Computed values

HSE06@PBE run on Y2TaNbO8 (Immm), at 5 GPa finished: calculated Eg^dir = 4.464 eV